| Compound | Case | Theory | Remark | Result |
|---|---|---|---|---|
| hydroxylated monoclinic HfO2(-111), with 2.3 terminal OH and 2.3 bridging OH per nm² | band of the bend of OH bonded to two Hf (the 4th highest in wavenumber of 4 such; one mode per cell) at the reacting site after the step O-H* + SiCl4 → O-SiCl3* + HCl, 1.3 nm² cell | PBEsol | not checked against measurements; the product may have lower forms; rough, from few k-points | sum of the two in-plane components of the infrared intensity per cell 210 km/mol |
| hydroxylated α-cristobalite SiO2(101) (single silanols, 4.9 OH/nm²) | band of the Hf-Cl stretch of Cl bonded to Hf (one mode per cell) at the reacting site after the step Zr-O-H* + HfCl4 → Zr-O-HfCl3* + HCl (earlier: ZrCl4 binds at O-H and loses Cl as HCl, then H2O replaces the grafted group's Cl with OH, releasing HCl (three times)), cell area 1.6 nm² | r²SCAN+rVV10 | not checked against measurements; the product may have lower forms; less sure, as it couples to atoms that were held | IR intensity per cell from the dynamic dipole normal to the surface 0.0 km/mol |
| clean Si(111)-2×2 with adatoms | band of the Si-B stretch of BH3 bonded to Si (one mode per cell) at the reacting site after the step B2H6(g) → BH3* + BH3(g) (at an adatom and the nearest rest atom (bare Si and bare Si)), 1.5 nm² cell | PBEsol | not checked against measurements; the product may have lower forms; rough, from few k-points | sum of the two in-plane components of the infrared intensity per cell 3.8 km/mol |
| β-Si3N4(0001) surface terminated with 6.0 OH and 6.0 NH per nm² | band of the N-H stretch of hydrogen-bonded NH bonded to two Si (one mode per cell) at the reacting site before the step O-H* + Hf(NMe2)4 → O-Hf(NMe2)3* + HNMe2, cell area 1.5 nm² | r²SCAN+rVV10 | not checked against measurements | IR intensity per cell from the dynamic dipole normal to the surface 9.9 km/mol |
| amorphous InGaZnO4 with 6.9 OH per nm² | band of the O-H stretch of weakly hydrogen-bonded OH bonded to Ga and In (one mode per cell) at the reacting site before the step O-H* + O-SiH3* → (O)2SiH2* + H2 (earlier: SiH3(NiPr2) binds at O-H and loses NiPr2 as HNiPr2), 1.2 nm² cell | r²SCAN+rVV10 | not checked against measurements; one small patch, and a learned potential made the glass | IR intensity per cell from the dynamic dipole normal to the surface 42 km/mol |